First-principles data

Crystal & Space group & Case & Functional & Remark & Result & lab value \\
\hline
tantalum monophosphide & Cmcm & - & DFT-r2SCAN & - & crystal density 11.43 g cm⁻³; nearest-neighbor distance averaged over all atoms 2.506 Å; a-axis lattice constant 3.187 Å; length of lattice vector b 8.912 Å; c 4.334 Å; mean Ta-site bond distance (CN = 7) 2.616 Å & TaP (I41md): density 11.143 g/cm³ (X-ray) \\
Au2InZn3 & P-4m2 & - & SOGGA & doubtful & DOS near E_F (about ±0.2 eV) 0.316 states/eV per atom & - \\
SrCaSc4O8 & F-43m & +2.25% biaxial strain parallel to (110) & rigid-ion Morse (force field) & - & average volume per atom 14 Å^3/atom & - \\
VNbMoP3 & R3 & +1.6% biaxial strain parallel to (0001) & DFT-HSE06 & - & computed electronic band gap 0.0 eV & - \\
NiTi & P21/m & - & DFT-HSE06 & without LO-TO splitting & highest-frequency Γ mode without LO–TO splitting 260 1/cm & - \\
merenskyite (palladium ditelluride) & - & - & sX-LDA & - & DOS near E_F (about ±0.2 eV) 0.438 states/eV per atom; ⟨v_F⟩ 7.644 10⁵ m/s & - \\
MgMoRu2 & P4/mmm & - & DFT-PBEsol & - & bulk resistivity at room temperature 24 μΩ·cm & - \\
Ti2AgCu & P4mm & - & DFT-r2SCAN & - & average volume per atom 15 Å^3/atom & - \\
TeSe7O18 & R3 & - & rVV10 & - & E_form -0.7 eV/atom & - \\
BaSrCa2Sb2O & I4mm & - & BLYP & without LO-TO splitting & highest-frequency Γ mode without LO–TO splitting 292 1/cm & - \\
hexagonal-diamond germanium & P6_3/mmc & -3% [1-100] uniaxial strain & DFT-r2SCAN & - & mean transverse normal strain 0.561 % & - \\
Y4ScInN6 & Pm & - & DFT-HSE06 & - & E_form -1.5 eV/atom & - \\
BeZnTeS & Pm & - & r²SCAN+SOC & - & E_form -0.7 eV/atom & - \\
Pb3GeS4 & R-3m & - & DFT-r2SCAN & doubtful & harmonic average of the effective mass of holes over crystal directions 0.122 m_0 & - \\
InGaSb2 & Pmm2 & - & DFT-HSE06 & - & E_form 0.0 eV/atom & - \\
L12 Fe3Ga & Pm-3m & +2% (001) biaxial strain, out-of-plane dimension fixed & DFT-HSE06 & - & lowest Γ-point phonon frequency excluding acoustic modes (imaginary reported as negative) 174.5 1/cm & - \\